- MgCu$_{3}$ (space group #59), (100) slab: DFT (r2SCAN) surface energy 1.32 J/m²
- Sc$_{4}$CoGe$_{8}$ (space group #25), (113) slab, no spin: DFT (PBEsol) surface energy 1.14 J/m²
- G-phase Mg$_{6}$Ni$_{16}$Si$_{7}$, (110) slab, no spin: DFT (r2SCAN) surface energy 1.89 J/m²
- hexagonal Ni$_{3}$Sn, (0001) slab, no spin: DFT (r2SCAN) surface energy 1.56 J/m²
- Fe$_{8}$Ga$_{7}$BTe$_{8}$O$_{48}$ (space group #143), (0001) slab: DFT (r2SCAN) (remark: may be polar) surface energy 1.17 J/m²
- SrPd2As2 (space group I4/mmm), (105) surface: r²SCAN+rVV10 surface energy 0.93 J/m²
- Fe$_{3}$Al$_{3}$Si$_{2}$ (space group #2), (10$\bar{1}$) slab: DFT (r2SCAN) surface energy 1.53 J/m²
- Mg$_{3}$TiNi$_{2}$ (space group #227), (110) slab, no spin: DFT (r2SCAN) surface energy 1.60 J/m²
- holmium aluminate perovskite, (120) slab: DFT (r2SCAN) surface energy 1.90 J/m²
- MnBe$_{2}$ (space group #194), (10$\bar{1}$1) slab: DFT (r2SCAN) surface energy 2.75 J/m²
- C$_{6}$ON$_{4}$ (space group #14), (20$\bar{1}$) slab: r²SCAN+rVV10 surface energy 0.17 J/m²
- Ca$_{3}$NCl$_{3}$ (space group #11), (001) slab: DFT (r2SCAN) surface energy 0.15 J/m²
- Hg$_{2}$CdTe$_{2}$S (space group #36), (100) slab: r²SCAN+rVV10 surface energy 0.23 J/m²
- LaCuTeS (space group #14), (110) slab: r²SCAN+rVV10 surface energy 0.75 J/m²
- Fe$_{3}$Al$_{3}$Ge$_{2}$ (space group #2), (001) slab: DFT (r2SCAN) surface energy 1.22 J/m²
- diamond cubic Si (space group Fd-3m), (211) surface: r²SCAN+rVV10 surface energy 1.78 J/m² [observed: Si (Fd-3m): surface energy = 1.24 J/m²]
- Heusler Co$_{2}$MnGe, (331) slab: RPBE surface energy 1.90 J/m²
- niobium diselenide (NbSe$_{2}$) (space group #187), (0001) slab: r²SCAN+D4 surface energy 0.15 J/m²
- C2HN7O6 (space group P21/c), (110) surface: r²SCAN+rVV10 surface energy 0.21 J/m²
- Fe$_{5}$Al$_{6}$ (space group #71), (001) slab: DFT (r2SCAN) surface energy 1.85 J/m²
- tetragonal neodymium vanadate, (310) slab: DFT (r2SCAN) surface energy 0.75 J/m²
- Mn4Pt10ZnGe (space group P2/m), (100) surface: DFT (r2SCAN) surface energy 1.88 J/m²
- bismuth nickel manganese oxide (Bi$_{2}$NiMnO$_{6}$) (space group #15), (100) slab: r²SCAN+U surface energy 1.03 J/m²
- Nd3Ni2Sn7 (space group Cmmm), (151) surface, no spin: DFT (r2SCAN) surface energy 0.76 J/m²
- CoAuSn$_{2}$ (space group #164), (10$\bar{1}$0) slab, no spin: RPBE surface energy 0.71 J/m²
- In$_{2}$TeSe$_{2}$ (space group #109), (101) slab: r²SCAN+rVV10 surface energy 0.52 J/m²
- Ca$_{3}$CoC$_{4}$ (space group #12), (111) slab, no spin: DFT (r2SCAN) surface energy 0.78 J/m²
- Cu8ScGa7O16 (space group C2/m), (130) surface: DFT (r2SCAN) surface energy 0.97 J/m²
- Er3Cu3Sb4 (space group I-43d), (111) surface: r²SCAN+rVV10 (remark: may be polar) surface energy 1.39 J/m²
- Zr$_{8}$C$_{3}$N$_{2}$ (space group #12), (110) slab: r²SCAN+rVV10 surface energy 2.39 J/m²
- chalcopyrite AuInTe$_{2}$, (110) slab: r²SCAN+rVV10 surface energy 0.32 J/m²
- CuInSnS$_{4}$ (space group #91), (211) slab: DFT (r2SCAN) surface energy 0.51 J/m²